Calculated properties

[HSE] trigonal Bi₂MgZr₆ [P31m], neutral magnesium self-interstitial, 27-atom cell, from the pure elements (remark: doubtful: it includes the strain energy of another functional's geometry): formation energy = 3.19 eV
[GGA-PBEsol] tetragonal FeNb₄P [P4/mcc], neutral phosphorus-on-iron antisite defect, 24-atom cell, from the pure elements: formation energy = -2.93 eV
[HSE] tetragonal AlInLi₂Se₄ [I4̄2m], neutral aluminum-on-indium antisite defect, 40-atom cell, from the pure elements (remark: doubtful: it includes the strain energy of another functional's geometry): formation energy = -0.75 eV
[HSE] tetragonal CdMgS₈Zn₆ [P4̄2m], neutral vacancy on the sulfur sublattice (next to 1 Mg and 3 Zn), 32-atom cell, from the pure elements (remark: doubtful: it includes the strain energy of another functional's geometry): formation energy = 3.90 eV
[r²SCAN] Ni6InSn [P4/mmm], neutral In vacancy, 32-atom cell, from the pure elements (remark: doubtful: it includes the strain energy of another functional's geometry): formation energy = 2.59 eV
[BEEF-vdW] trigonal La₃PtRh₂Sn₃ [P31m], neutral tin-on-rhodium antisite defect, 27-atom cell, from the pure elements (remark: doubtful: it includes the strain energy of another functional's geometry): formation energy = 1.36 eV
[r²SCAN+SOC] TaNbCN [P3m1], neutral C vacancy (site 3 of 3), 48-atom cell, from the pure elements (remark: doubtful: it includes the strain energy of another functional's geometry): formation energy = 1.25 eV
[GGA-PBEsol] tetragonal AsNi₅Zr [P4/mmm], neutral vacancy on the nickel sublattice (12-fold site), 28-atom cell, from the pure elements: formation energy = 1.62 eV
[GGA-PBEsol] CaV4O8 [P1], neutral V vacancy (site 2 of 4), 26-atom cell, from the pure elements (remark: doubtful: it relaxed to a cell whose proportions differ from the given one's by over 8%): formation energy = 2.08 eV
[GGA-PBEsol] BaIrGaO6 [P312], neutral H interstitial, 27-atom cell, from the pure elements: formation energy = -1.41 eV
[HSE] orthorhombic Al₃GaLa₂Pd₄ [C222], neutral hydrogen at an interstitial site, 30-atom cell, from the pure elements (remark: doubtful: it includes the strain energy of another functional's geometry): formation energy = -0.11 eV
[DFT-LDA] Fischer's salt (CoK₃N₆O₁₂), neutral hydrogen at an interstitial site, 44-atom cell, from the pure elements (remark: doubtful: it includes the strain energy of another functional's geometry): formation energy = 0.22 eV
[r²SCAN] cubic Cu₄HfIr [F4̄3m], neutral vacancy on the copper sublattice, 24-atom cell, from the pure elements: formation energy = 1.04 eV
[rev-vdW-DF2] monoclinic HfS₈SnTi₂ [P2/m], neutral oxygen at an interstitial site, 24-atom cell, from the pure elements: formation energy = -1.33 eV
[SG4] monoclinic Al₉Ni₂ [P2₁/c], neutral vacancy on the aluminum sublattice (site 5 of 5), 44-atom cell, Al-rich (remark: doubtful: it includes the strain energy of another functional's geometry): formation energy = 1.33 eV
[r²SCAN] monoclinic O₅PPdSr [C2/c], neutral lithium at an interstitial site, 32-atom cell, from the pure elements: formation energy = -3.06 eV
[r²SCAN] monoclinic Sb₂SnZr₅ [C2/c], neutral hydrogen at an interstitial site, 32-atom cell, from the pure elements: formation energy = -0.06 eV
[PET-OMat-S (machine-learned potential)] trigonal Al₂CoCuNi [P3m1], neutral vacancy on the copper sublattice, 30-atom cell, from the pure elements: formation energy = 1.66 eV
[r²SCAN] monoclinic C₃N₄Zr₇ [Cm], neutral vacancy on the carbon sublattice (site 2 of 3), 42-atom cell, from the pure elements: formation energy = 2.10 eV
[r²SCAN] Hf2Ti6C5 [Cm], neutral Ti-on-Hf antisite (4-fold site), 26-atom cell, from the pure elements: formation energy = -0.06 eV
[r²SCAN] tetragonal IrPt₃Si₄Zr₂ [P4̄m2], neutral iridium-on-zirconium antisite defect, 40-atom cell, from the pure elements: formation energy = 4.40 eV
[HSE] K2ZnBr4 [P21/m], neutral K vacancy (site 2 of 2), 28-atom cell, from the pure elements (remark: doubtful: it includes the strain energy of another functional's geometry): formation energy = 5.29 eV
[SevenNet-0 (machine-learned potential)] rhombohedral AcKSeTe [R3m], neutral selenium-on-tellurium antisite defect, 28-atom cell, from the pure elements: formation energy = -0.71 eV
[GGA-PBEsol] cubic Al₁₆Ir₇Ti₆ [Fm3̄m], neutral vacancy on the titanium sublattice, 29-atom cell, from the pure elements: formation energy = 2.55 eV
[r²SCAN-L] trigonal Al₂C₂HfTi₃ [P3m1], neutral carbon self-interstitial, 32-atom cell, from the pure elements (remark: doubtful: it includes the strain energy of another functional's geometry): formation energy = 0.90 eV
[LAK] monoclinic Ge₃Si [C2], neutral silicon-on-germanium antisite defect (site 5 of 5), 24-atom cell, Ge-rich (remark: doubtful: it includes the strain energy of another functional's geometry): formation energy = -1.11 eV
[r²SCAN] ScZr4N [P-1], neutral H interstitial, 36-atom cell, from the pure elements: formation energy = -1.06 eV
[DFT-LDA] cubic Al₁₂Ni [Im3̄], neutral aluminum-on-nickel antisite defect, 52-atom cell, Ni-rich (remark: doubtful: it includes the strain energy of another functional's geometry): formation energy = 1.36 eV
[SCAN+rVV10] trigonal As₂Ga₂InP [P3m1], neutral gallium self-interstitial, 36-atom cell, from the pure elements (remark: doubtful: it includes the strain energy of another functional's geometry): formation energy = 2.37 eV
[r²SCAN] CaIrSn3 [I4mm], neutral Ir-on-Ca antisite, 25-atom cell, from the pure elements: formation energy = 3.18 eV
[DFT-LDA] monoclinic BiInNa₂Se₄ [P2/m], neutral bismuth-on-sodium antisite defect (site 1 of 2), 32-atom cell, from the pure elements (remark: doubtful: it includes the strain energy of another functional's geometry): formation energy = 1.97 eV
[GGA-PBEsol] MgHgSeTe [Pmm2], neutral Te-on-Se antisite, 32-atom cell, from the pure elements: formation energy = 0.42 eV